Computed values

monoclinic Al1 Cu3 In2 O6 (100) (C2/m), 7.0 Å thick by PBE+U+D3(BJ) → ionization potential (IP) 5.66 eV
Sb2Se2Te, sheet by MS2 → ionization potential (IP) 5.65 eV
aluminum arsenide (110), 6.0 Å thick by HSE06@PBE → ionization potential (IP) 5.75 eV; vs experiment: AlAs (F-43m): ionisation energy = 6 eV
stishovite (silica) (P4_2/mnm), (110) surface plane, 11.9 Å thick by PBE+D3(BJ) → ionization potential (IP) 8.10 eV; vs experiment: SiO2 (amorphous): ionisation energy = 9.4 eV
Al2PN, sheet by LDA → ionization potential (IP) 4.83 eV
matlockite (PbFCl) (P4/nmm), (100) surface, 10.2 Å film by HSE06 → ionization potential (IP) 7.01 eV
MgCdTe2 (R3m), (11-20) surface, 9.3 Å film by PBE+D3 → ionization potential (IP) 5.59 eV
4H-germanium (0001), d_slab = 6.7 Å, hydrogen termination by r²SCAN → ionization potential (IP) 4.71 eV
orthorhombic Pb2 Se1 Te1 (010) (Pmc2_1), 15.0 Å thick by PBEsol → ionization potential (IP) 3.71 eV
Hg2SeTe (Pmc21), (110) surface, 7.7 Å film by r2SCAN+D3(BJ) → ionization potential (IP) 5.25 eV
monoclinic Al2 As1 P1 (010) (Cm), 17.9 Å thick by PBE → ionization potential (IP) 5.49 eV
δ-gallium selenide, freestanding sheet, 1-layer by r2SCAN+D3(BJ)-ATM → ionization potential (IP) 6.05 eV; vs experiment: GaSe (phase not stated): ionisation energy = 5.4 eV
trigonal magnesium silicon nitride (11-20) (P3m1), 4.7 Å thick by PBE → ionization potential (IP) 5.11 eV
S7 Se1 W4, v(S)^{0} center (site 2 of 3) in a sheet, 36-atom simulation cell by PBEsol (remark: doubtful) → ionization potential (IP) 5.78 eV
monoclinic hafnium titanate (010) (P2_1/m), 7.7 Å thick by PBEsol → ionization potential (IP) 7.47 eV
zinc-blende SiGe (110), d_slab = 9.9 Å, hydrogen termination by LDA → ionization potential (IP) 4.49 eV
rock-salt yttrium nitride (001) (Fm-3m), 14.6 Å thick by LDA → ionization potential (IP) 3.54 eV
hexagonal boron nitride (P-6m2), freestanding sheet, number of layers: 5 by rev-vdW-DF2 → ionization potential (IP) 5.95 eV
rock-salt lead selenide (001) (Fm-3m), 18.5 Å thick by WC → ionization potential (IP) 4.51 eV
rhombohedral Bi1 Sb1 Sn1 Te4 (R3m), freestanding sheet, number of layers: 2 by r²SCAN (remark: doubtful) → ionization potential (IP) 4.81 eV
zinc-blende CdS (F-43m), (110) surface, 16.8 Å film by PBE+D3(BJ) → ionization potential (IP) 6.00 eV; vs experiment: CdS (phase not stated): ionisation energy = 6.7 eV (single crystal, (110) face, 1x1 surface)
tungsten disulfide, freestanding sheet by PBEsol → ionization potential (IP) 5.75 eV
AlSe, sheet by LDA → ionization potential (IP) 6.06 eV
α-KHF2 (I4/mcm), (100) surface, 5.6 Å film by PBE0@PBE → ionization potential (IP) 10.67 eV